Calculated properties

crystal, space group, system, functional, remark, result
MnPS3 (manganese phosphorus trisulfide), R-3, -, r²SCAN+rVV10, -, mean phonon frequency ⟨ω⟩ for Mn atoms 132 1/cm; mean phonon frequency ⟨ω⟩ for P atoms 413 1/cm; mean phonon frequency ⟨ω⟩ for S atoms 250 1/cm
Mg2TeSe, Cm, p-type transport, r²SCAN + spin-orbit coupling, -, S at carrier concentration 1e+18 cm⁻³ and T = 600 K 666 μV/K; S at carrier concentration 1e+19 cm⁻³ and T = 600 K 468 μV/K; S at carrier concentration 1e+20 cm⁻³ and T = 600 K 270 μV/K; S at carrier concentration 1e+21 cm⁻³ and T = 600 K 77 μV/K
Y2BiSb, R-3m, -, r2SCAN meta-GGA, -, maximum phonon energy 22 meV
MgGaAlO4, P4122, -, HSE06 hybrid DFT, -, optical dielectric constant 3.17; refractive index 1.78; birefringence δ 0.000; reflectance R (hν < E_g) 0.079; clamped-ion polarisability 6.81 Å³ per formula unit
MgS (magnesium sulphide), R3m, p-type transport, r²SCAN + spin-orbit coupling, -, S at carrier concentration 1e+18 cm⁻³ and T = 300 K 597 μV/K; S at carrier concentration 1e+19 cm⁻³ and T = 300 K 401 μV/K; S at carrier concentration 1e+20 cm⁻³ and T = 300 K 223 μV/K; S at carrier concentration 1e+21 cm⁻³ and T = 300 K 109 μV/K
La3AgSiS7, P63, at 600 kelvin, r2SCAN meta-GGA, -, "median speed of heat-carrying phonons along the lowest-κ direction 1.8 km/s; median τ_ph (heat carriers, lowest-κ direction) 8.0 ps"
Na3P3O6N3H3·H2O, C2, electrons in the conduction band, HSE06 + spin-orbit coupling, -, (S²σ/τ)_max at T = 300 K 3.0 ×10¹⁰ W/(m K² s); (S²σ/τ)_max at T = 600 K 8.4 ×10¹⁰ W/(m K² s); (S²σ/τ)_max at T = 900 K 15 ×10¹⁰ W/(m K² s)
K2NiF4-type strontium orthotitanate, -, at 300 kelvin, r2SCAN meta-GGA, -, cubic-to-harmonic force ratio in percent at classical thermal displacements 14; percentage share of four-phonon interactions in the scattering of heat-conducting phonons 11; off-diagonal contribution to lattice thermal conductivity in percent 8
KScS2, R-3m, electrons in the conduction band, HSE06 + spin-orbit coupling, -, S at carrier concentration 1e+18 cm⁻³ and T = 600 K -658 μV/K; S at carrier concentration 1e+19 cm⁻³ and T = 600 K -460 μV/K; S at carrier concentration 1e+20 cm⁻³ and T = 600 K -266 μV/K; S at carrier concentration 1e+21 cm⁻³ and T = 600 K -104 μV/K
BaSrTaN3, C2/c, -, r2SCAN meta-GGA, has imaginary modes, optical dielectric constant 6.39; refractive index 2.53; birefringence δ 0.296; reflectance R (hν < E_g) 0.188; clamped-ion polarisability 16.1 Å³ per formula unit; highest polar longitudinal optical phonon frequency 799 1/cm
Mg2Pd2Ga3, C2/m, -, r2SCAN meta-GGA, -, unscreened plasma energy ħω_pl 5.6 eV; r.m.s. band velocity at the Fermi level 0.89 ×10⁶ m/s; DOS at E_F summed over both spin channels 0.26 per eV per atom; λ 0.40; λ_tr 0.39; phonon energy at 50% of the integrated transport EPC strength λ_tr 12 meV
SrBiO2(NO3), Cm, -, r2SCAN meta-GGA, signs depend on the cell's orientation, piezo constant e31 0.01 C m⁻²; piezo constant e32 -0.12 C m⁻²; piezo constant e33 -0.19 C m⁻²; piezo constant e35 0.02 C m⁻²